DFT results

## ZrTiPd (I4mm, no. 107)
HSE06 results
DOS within ~0.2 eV of EF: 0.638 states/eV per atom
mean Fermi velocity ⟨vF⟩: 4.275 10⁵ m/s

## TaMo8 (I4/mmm, no. 139), at 1.5 GPa
WC results
DOS within ~0.2 eV of EF: 0.530 states/eV per atom

## BaGa2 (Fd-3m, no. 227)
LAK results
DOS within ~0.2 eV of EF: 0.552 states/eV per atom

## Cr2Mn (Cmcm, no. 63), -0.8% biaxial strain in the (010) plane
HSE06 results
DOS within ~0.2 eV of EF: 0.689 states/eV per atom
total energy per atom referenced to zero strain: 2.520 meV/atom
average of the two in-plane principal stresses (tension taken as positive): -4.699 GPa

## GeSbTe3 (R3m, no. 160)
optB88-vdW results
DOS within ~0.2 eV of EF: 0.591 states/eV per atom

## IrCu2Al (F-43m, no. 216)
LDA results
DOS within ~0.2 eV of EF: 0.344 states/eV per atom
mean Fermi velocity ⟨vF⟩: 7.359 10⁵ m/s

## delafossite PdCoO2
AM05 results
DOS within ~0.2 eV of EF: 0.204 states/eV per atom
mean Fermi velocity ⟨vF⟩: 4.209 10⁵ m/s

## Ni5Tl (Cmmm, no. 65)
HISS results
remark: doubtful: the cell isn't fully relaxed
DOS within ~0.2 eV of EF: 0.263 states/eV per atom
spin polarization near the Fermi level: -20.48 %
maximum spin magnetic moment on a single atom: 0.991 μB

## Ru2RhAl3 (Cmmm, no. 65)
WC results
DOS within ~0.2 eV of EF: 0.664 states/eV per atom

## TaWInC (P-6m2)
rev-vdW-DF2 results
DOS within ~0.2 eV of EF: 0.448 states/eV per atom

## WNi4 (I4/m), +1% uniaxial strain along [100]
GGA-PBEsol results
DOS within ~0.2 eV of EF: 0.918 states/eV per atom
total energy per atom referenced to zero strain: 0.662 meV/atom
uniaxial tensile stress (negative in compression): 2.008 GPa

## α-TiPt, +1% biaxial strain in the (001) plane
GGA-PBEsol results
DOS within ~0.2 eV of EF: 1.020 states/eV per atom
mean Fermi velocity ⟨vF⟩: 3.336 10⁵ m/s
total energy per atom referenced to zero strain: 3.860 meV/atom
average of the two in-plane principal stresses (tension taken as positive): 3.848 GPa

## ZrS (zirconium monosulfide) (P4/nmm, no. 129), +1.6% biaxial strain in the (110) plane
HSE12s results
DOS within ~0.2 eV of EF: 0.573 states/eV per atom

## ZrW (Fd-3m, no. 227)
GGA-PBEsol results
DOS within ~0.2 eV of EF: 1.185 states/eV per atom
mean Fermi velocity ⟨vF⟩: 5.191 10⁵ m/s

## ZnSe (zinc selenide) (P6_3/mmc, no. 194)
r²SCAN results
DOS within ~0.2 eV of EF: 0.077 states/eV per atom
energy difference ΔE with respect to the zincblende phase: 334.7 meV/atom

## BaMg2Pt (R3m, no. 160)
MS-PBEl results
DOS within ~0.2 eV of EF: 0.600 states/eV per atom
mean Fermi velocity ⟨vF⟩: 4.747 10⁵ m/s